With HSE03, we obtain for GeSb$_2$SeTe$_3$ in R3m, rhombohedral a computed minimum direct band gap of 0.590 eV.